{"formula": "trigonal W3VMn8", "sg": "P3m1", "xc": "LDA", "density of states within about 0.4 eV of the Fermi level [states/eV per atom]": 1.348}
{"formula": "hexagonal Ni6AlGaSi4", "sg": "P6/mmm", "xc": "r²SCAN", "density of states within about 0.4 eV of the Fermi level [states/eV per atom]": 0.342, "shear modulus (Hill average) [GPa]": 91.02, "Young's modulus (Hill average) [GPa]": 232.8, "elastic constant C11 [GPa]": 299.1, "elastic constant C12 [GPa]": 122.7, "elastic constant C13 [GPa]": 92.63}